r2SCAN's bands fitted to HSE06's (with spin-orbit coupling) run on Cs2Ni3S4 (Fmmm), temperature: 600, bands: hse06, doping: 21 finished: band gap of the bands used, in HSE06 with spin-orbit coupling, negative for an overlap = 2.41 eV
r2SCAN's bands fitted to HSE06's (with spin-orbit coupling) run on Li4SrN2 (I41/amd), temperature: 600, bands: hse06, doping: 20 finished: band gap of the bands used, in HSE06 with spin-orbit coupling, negative for an overlap = 1.83 eV
r2SCAN's bands fitted to HSE06's (with spin-orbit coupling) run on NaLi3H4 (Cmmm), temperature: 600, bands: hse06, doping: 20 finished: band gap of the bands used, in HSE06 with spin-orbit coupling, negative for an overlap = 4.55 eV
r2SCAN's bands fitted to HSE06's (with spin-orbit coupling) run on Na2PtH4 (I4/mmm), temperature: 600, bands: hse06, doping: 21 finished: band gap of the bands used, in HSE06 with spin-orbit coupling, negative for an overlap = 2.94 eV
r2SCAN's bands fitted to HSE06's (with spin-orbit coupling) run on Li4BaSb2 (P63/mmc), temperature: 600, bands: hse06, doping: 20 finished: band gap of the bands used, in HSE06 with spin-orbit coupling, negative for an overlap = 0.94 eV
r2SCAN's bands fitted to HSE06's (with spin-orbit coupling) run on double perovskite Ba2CaMoO6, temperature: 600, bands: hse06, doping: 21 finished: band gap of the bands used, in HSE06 with spin-orbit coupling, negative for an overlap = 3.45 eV
r2SCAN's bands fitted to HSE06's (with spin-orbit coupling) run on PbTe (P63/mmc), temperature: 600, bands: hse06, doping: 20 finished: band gap of the bands used, in HSE06 with spin-orbit coupling, negative for an overlap = 0.07 eV
r2SCAN's bands fitted to HSE06's (with spin-orbit coupling) run on Tl2PbOsO6 (R-3) finished: band gap of the bands used, in HSE06 with spin-orbit coupling, negative for an overlap = 0.41 eV
r2SCAN's bands fitted to HSE06's (with spin-orbit coupling) run on CuI (copper iodide) (P4/nmm), temperature: 300, bands: hse06, doping: 19 finished: band gap of the bands used, in HSE06 with spin-orbit coupling, negative for an overlap = 2.58 eV
r2SCAN's bands fitted to HSE06's (with spin-orbit coupling) run on Li2MgH4 (Cmmm), temperature: 600, bands: hse06, doping: 21 finished: band gap of the bands used, in HSE06 with spin-orbit coupling, negative for an overlap = 5.03 eV
r2SCAN's bands fitted to HSE06's (with spin-orbit coupling) run on Bi2MgI2 (R-3m), temperature: 300, bands: hse06, doping: 19 finished: band gap of the bands used, in HSE06 with spin-orbit coupling, negative for an overlap = 0.45 eV
r2SCAN's bands fitted to HSE06's (with spin-orbit coupling) run on KNbN2 (R-3m), temperature: 600, bands: hse06, doping: 21 finished: band gap of the bands used, in HSE06 with spin-orbit coupling, negative for an overlap = 1.74 eV
r2SCAN's bands fitted to HSE06's (with spin-orbit coupling) run on Li2PdH4 (P42/mnm), temperature: 600, bands: hse06, doping: 21 finished: band gap of the bands used, in HSE06 with spin-orbit coupling, negative for an overlap = 3.38 eV
r2SCAN's bands fitted to HSE06's (with spin-orbit coupling) run on Ba2BiI (R-3m), temperature: 600, bands: hse06, doping: 20 finished: band gap of the bands used, in HSE06 with spin-orbit coupling, negative for an overlap = 0.88 eV
r2SCAN's bands fitted to HSE06's (with spin-orbit coupling) run on Y2SiCl2 (P-3m1), temperature: 300, bands: hse06, doping: 20 finished: band gap of the bands used, in HSE06 with spin-orbit coupling, negative for an overlap = 0.28 eV
r2SCAN's bands fitted to HSE06's (with spin-orbit coupling) run on RbKCu2H4 (C2), temperature: 600, bands: hse06, doping: 21 finished: band gap of the bands used, in HSE06 with spin-orbit coupling, negative for an overlap = 2.47 eV